Crystal & Space group & System & Method & Remark & Formation energy per atom [eV per atom] \\
\hline
Fe$_5$Al & C2/m, #12 & moments aligned ferromagnetically & HSE06 & doubtful: it includes the strain energy of another functional's geometry & 0.0 \\